DFT results

Pt2Ni3, (100)-cut slab, ≈8-Å-thick layer, film plane {211} in the underlying cubic frame, outermost Pt exchanged for Au / GGA-PBE / calculated E_g 0.00 eV
Ga2NP(11-20) slab (P3m1, #156), 7.0 Å slab / GGA-PBEsol / calculated E_g 1.09 eV
CdZnTe2 (P3m1, #156) / HSE06@PBE / calculated E_g 1.39 eV
manganese(II) tungstate (MnWO4) (P2/c, #13), (001) surface plane, 7.5 Å slab / GGA-PBEsol (remark: doubtful) / calculated E_g 0.72 eV